Crystal & Symmetry & System & Method & Remark & Result \\
\hline
Hf3TiSi4 & Cmmm & - & r²SCAN & - & D(E) averaged from about 0.2 eV below to about 0.2 eV above E$_F$ 0.229 states/eV per atom \\
Sb1 Se5 Ta1 & I4mm & - & GGA-PBEsol & - & D(E) averaged from about 0.2 eV below to about 0.2 eV above E$_F$ 0.429 states/eV per atom \\
CdI2-type titanium ditelluride & - & - & PBE+D3(BJ) & - & D(E) averaged from about 0.2 eV below to about 0.2 eV above E$_F$ 0.474 states/eV per atom; average band velocity magnitude at E$_F$ 4.586 10⁵ m/s; isotropically averaged Drude plasma energy 3.483 eV; intraband plasma energy for polarisation parallel to the basal plane 3.945 eV; c-axis unscreened plasma energy 2.296 eV; direction-averaged ρλ 20.49 10⁻¹⁶ Ω m² \\
1T-chromium ditelluride & P-3m1 & - & GGA-PBEsol & - & D(E) averaged from about 0.2 eV below to about 0.2 eV above E$_F$ 0.504 states/eV per atom; average band velocity magnitude at E$_F$ 5.221 10⁵ m/s; spin polarization near E$_F$ 48.47 %; maximum atom-resolved spin moment 2.532 μ_B \\
Hf1 Ir1 Si4 Ti2 & Pm & biaxially strained by +1.2% in the (001) plane & SCAN & - & D(E) averaged from about 0.2 eV below to about 0.2 eV above E$_F$ 0.455 states/eV per atom \\
fcc iridium & - & - & TPSS & - & D(E) averaged from about 0.2 eV below to about 0.2 eV above E$_F$ 0.908 states/eV per atom; average band velocity magnitude at E$_F$ 7.939 10⁵ m/s \\
fluorite-type nickel disilicide & - & at a pressure of 4 GPa & r²SCAN & - & D(E) averaged from about 0.2 eV below to about 0.2 eV above E$_F$ 0.267 states/eV per atom; average band velocity magnitude at E$_F$ 6.645 10⁵ m/s \\
HfZrSe4 & R-3m & - & GGA-PBE & - & D(E) averaged from about 0.2 eV below to about 0.2 eV above E$_F$ 0.335 states/eV per atom \\
Ba1 Bi1 In1 & P6$_3$/mmc & - & LDA (VWN) & doubtful & D(E) averaged from about 0.2 eV below to about 0.2 eV above E$_F$ 0.731 states/eV per atom \\
PtPbCSn & P3m1 & at 12 GPa & GGA-PBE & - & D(E) averaged from about 0.2 eV below to about 0.2 eV above E$_F$ 0.433 states/eV per atom \\
Au1 H1 O2 & Pmn2$_1$ & at a pressure of 10 GPa & TPSS & - & D(E) averaged from about 0.2 eV below to about 0.2 eV above E$_F$ 0.355 states/eV per atom \\
La2AgCuSi2 & P-6m2 & +1.6% uniaxial strain along [0001] & DFT-LDA & - & D(E) averaged from about 0.2 eV below to about 0.2 eV above E$_F$ 0.687 states/eV per atom \\
gallium-I & - & +3.6% (100) biaxial strain, out-of-plane dimension fixed & GGA-PBEsol & - & D(E) averaged from about 0.2 eV below to about 0.2 eV above E$_F$ 0.225 states/eV per atom; strain energy per atom 20.33 meV/atom; mean in-plane stress σ$_∥$ (positive = tensile) 4.096 GPa \\
CuAlO2 & P3m1 & on the lattice of CuGaO2 & GGA-PBE & - & D(E) averaged from about 0.2 eV below to about 0.2 eV above E$_F$ 0.367 states/eV per atom; average band velocity magnitude at E$_F$ 1.308 10⁵ m/s \\
Ga1 Ir1 Li2 & F-43m & - & GGA-PBEsol & - & D(E) averaged from about 0.2 eV below to about 0.2 eV above E$_F$ 0.290 states/eV per atom; average band velocity magnitude at E$_F$ 8.299 10⁵ m/s \\
WMoPt2 & Pm & +3% uniaxial strain along [001] & r²SCAN & - & D(E) averaged from about 0.2 eV below to about 0.2 eV above E$_F$ 0.728 states/eV per atom; strain energy per atom 11.99 meV/atom; uniaxial stress (+ tensile, − compressive) 7.662 GPa \\
Sb2AsPF & C2/m & +2% biaxial strain in the (001) plane & DFT-LDA & - & D(E) averaged from about 0.2 eV below to about 0.2 eV above E$_F$ 0.185 states/eV per atom; strain energy per atom 4.144 meV/atom; mean in-plane stress σ$_∥$ (positive = tensile) 1.517 GPa \\
Ca1 Fe1 O6 Pb1 Ta1 & F-43m & at a pressure of 12 GPa & LAK & - & D(E) averaged from about 0.2 eV below to about 0.2 eV above E$_F$ 0.513 states/eV per atom; spin polarization near E$_F$ -36.62 %; maximum atom-resolved spin moment 2.266 μ_B \\
Br1 N1 Na1 Ti1 & R3m & - & optB86b-vdW & doubtful & D(E) averaged from about 0.2 eV below to about 0.2 eV above E$_F$ 0.326 states/eV per atom; spin polarization near E$_F$ 63.00 % \\
TaNb3CN3 & R3m & - & GGA-PBEsol & - & D(E) averaged from about 0.2 eV below to about 0.2 eV above E$_F$ 0.416 states/eV per atom \\
Li4 Nb3 Ti1 & Im-3m & biaxially strained by -3% in the (111) plane & GGA-PBEsol & - & D(E) averaged from about 0.2 eV below to about 0.2 eV above E$_F$ 0.516 states/eV per atom; strain energy per atom 14.53 meV/atom; mean in-plane stress σ$_∥$ (positive = tensile) -5.180 GPa \\
CoNiSi2 & P21 & +3% uniaxial strain along [001] & r²SCAN & - & D(E) averaged from about 0.2 eV below to about 0.2 eV above E$_F$ 0.385 states/eV per atom \\
cubic rhenium trioxide & Pm-3m & +2% uniaxial strain parallel to [001] & GGA-PBEsol & doubtful & D(E) averaged from about 0.2 eV below to about 0.2 eV above E$_F$ 0.227 states/eV per atom \\
Co3 Ir1 Rh2 & Cm & +6.75% shear, axes [010] and [001] & r²SCAN & - & D(E) averaged from about 0.2 eV below to about 0.2 eV above E$_F$ 0.965 states/eV per atom; spin polarization near E$_F$ -19.55 %; maximum atom-resolved spin moment 2.109 μ_B \\
Ba1 Cu1 Fe1 O5 Y1 & P4mm & biaxially strained by -1.2% in the (001) plane & GGA-PBEsol & - & D(E) averaged from about 0.2 eV below to about 0.2 eV above E$_F$ 0.256 states/eV per atom; spin polarization near E$_F$ -23.18 %; maximum atom-resolved spin moment 3.440 μ_B; strain energy per atom 4.250 meV/atom; mean in-plane stress σ$_∥$ (positive = tensile) -4.340 GPa \\
SnGe & R-3m & +1% biaxial strain in the (0001) plane & GGA-PBEsol & - & D(E) averaged from about 0.2 eV below to about 0.2 eV above E$_F$ 0.189 states/eV per atom; average band velocity magnitude at E$_F$ 5.214 10⁵ m/s; strain energy per atom 1.559 meV/atom; mean in-plane stress σ$_∥$ (positive = tensile) 0.898 GPa \\
MnCo7 & P4/mmm & +1.2% biaxial strain in the (001) plane & GGA-PBEsol & - & D(E) averaged from about 0.2 eV below to about 0.2 eV above E$_F$ 1.464 states/eV per atom; spin polarization near E$_F$ -23.23 %; maximum atom-resolved spin moment 1.720 μ_B; strain energy per atom 2.629 meV/atom; mean in-plane stress σ$_∥$ (positive = tensile) 3.547 GPa \\
Ag3 Ta1 & Pm-3m & - & DFT-LDA & - & D(E) averaged from about 0.2 eV below to about 0.2 eV above E$_F$ 1.761 states/eV per atom; average band velocity magnitude at E$_F$ 2.210 10⁵ m/s \\
IrRh & P4/mmm & -2.25% biaxial strain in the (001) plane & DFT-LDA & - & D(E) averaged from about 0.2 eV below to about 0.2 eV above E$_F$ 1.122 states/eV per atom; average band velocity magnitude at E$_F$ 6.039 10⁵ m/s \\
B2 NiMn & Pm-3m & - & GGA-PBE & - & D(E) averaged from about 0.2 eV below to about 0.2 eV above E$_F$ 0.777 states/eV per atom; spin polarization near E$_F$ -66.77 %; maximum atom-resolved spin moment 3.397 μ_B \\
As2 Na1 Sn2 & R-3m & biaxially strained by +1% in the (0001) plane & GGA-PBEsol & - & D(E) averaged from about 0.2 eV below to about 0.2 eV above E$_F$ 0.339 states/eV per atom; strain energy per atom 1.653 meV/atom; mean in-plane stress σ$_∥$ (positive = tensile) 0.979 GPa \\
molybdenum disulphide & R-3m & - & GGA-PBE & - & D(E) averaged from about 0.2 eV below to about 0.2 eV above E$_F$ 0.332 states/eV per atom \\